Simulation summary

compound  space group  case  theory  remark  result
ordered Hf<sub>0.5</sub>Zr<sub>0.5</sub>O<sub>2</sub>  No. 7  Ta<sub>Hf</sub>, spin state with total moment 1 μB for defect charge 0 and 2 μB for defect charge -1  r2SCAN  the host also self-traps holes; such values missed their lab check  emission width at 0 K (hole capture at charge -1) 0.50 eV
wurtzite GaN  P63mc  S on N's site next to a vacancy of N, net spin 1 μB at charge +1 and 0 μB at charge 0  HSE06  such values missed their lab check  emission width at 0 K (hole capture at charge 0) 0.39 eV
baddeleyite-type HfO<sub>2</sub>  -  (Al<sub>Hf</sub>–Vac<sub>O</sub>) defect complex, on O bonded to 3 Hf at 2.08 Å on average, magnetization 0 μB per cell at charge +1 and 1 μB per cell at charge 0  HSE06  the host also self-traps holes; such values missed their lab check  emission width at 0 K (hole capture at charge 0) 0.51 eV
wurtzite AlN  P63mc  Be on Al's site next to a vacancy of N, net spin 0 μB at charge 0 and 1 μB at charge -1  DD-r²SCAN  such values missed their lab check  emission width at 0 K (hole capture at charge -1) 0.55 eV
Si-I  -  (Ga<sub>Si</sub>–Ga<sub>Si</sub>) defect complex, spin state with total moment 1 μB for defect charge -1 and 0 μB for defect charge -2  HISS  the pair isn't bound at some charges; such values missed their lab check  emission width at 0 K (hole capture at charge -2) 0.18 eV
monoclinic Ga<sub>2</sub>O<sub>3</sub>  -  Co<sub>Ga</sub>, Ga site with 6 O ligands, mean bond length 2.00 Å, net spin moment 2 μB when the charge is 0 and 3 μB when it is -1, metastable geometry at charge 0  r2SCAN  a lower electronic state was found; the host also self-traps holes; such values missed their lab check  emission width at 0 K (hole capture at charge -1) 0.51 eV
monoclinic ZrO<sub>2</sub>  No. 14  Pd<sub>Zr</sub>, spin state with total moment 0 μB for defect charge -2 and 1 μB for defect charge -3  HISS  the host also self-traps holes; such values missed their lab check  emission width at 0 K (hole capture at charge -3) 0.64 eV
C  No. 227  (Si<sub>C</sub>–Vac<sub>C</sub>) defect complex, spin state with total moment 1 μB for defect charge +1 and 2 μB for defect charge 0  DD-r²SCAN  such values missed their lab check  emission width at 0 K (electron capture at charge +1) 0.19 eV
3C-SiC  F-43m  Au on Si's site, net spin 3 μB at charge 0 and 2 μB at charge -1  DD-r²SCAN  the spin is unsure; such values missed their lab check  emission width at 0 K (electron capture at charge 0) 0.28 eV; emission width at 0 K (hole capture at charge -1) 0.30 eV
cubic Y2O3  Ia-3  Bi on Y's site, on the Y site with 6 O neighbours at a mean 2.28 Å, net spin 0 μB at charge 0 and 1 μB at charge -1  HSE06  one charge is never the lowest (negative U); the host also self-traps holes; such values missed their lab check  emission width at 0 K (hole capture at charge -1) 0.48 eV
rutile TiO2  P42/mnm  Hg on Ti's site, net spin 0 μB at charge 0 and 1 μB at charge -1, in a metastable form at charge -1  DD-r²SCAN  one charge is never the lowest (negative U); depends on the cell's size; the host also self-traps holes; such values missed their lab check  emission width at 0 K (hole capture at charge -1) 0.54 eV
β-Si<sub>3</sub>N<sub>4</sub>  No. 176  (B<sub>Si</sub>–C<sub>N</sub>) defect complex, N site with 3 Si ligands, mean bond length 1.74 Å, net spin moment 1 μB when the charge is -1 and 0 μB when it is -2, metastable geometry at charge -1  HISS  the pair isn't bound at some charges; such values missed their lab check  emission width at 0 K (electron capture at charge -1) 0.64 eV; emission width at 0 K (hole capture at charge -2) 0.66 eV